hexagonal aluminium nitride in P63/mmc, hexagonal
functional: LDA
mean electronic relative permittivity: 5.187
measured: AlN (P63mc): electronic permittivity 4.6

HfTiGe2 in Pmma, -2.4% uniaxial strain along [001]
functional: PBE
volume: 17.7 Å³ per atom

tetragonal NbRu2Ti in P4/mmm, tetragonal
functional: r2SCAN
remark: doubtful: it includes the strain energy of another functional's geometry
formation energy: -0.54 eV per atom

hexagonal ClNbP in P-6m2, hexagonal, P = 3 GPa
functional: vdW-DF-C09
density of states within about 0.4 eV of the Fermi level: 0.620 states/eV per atom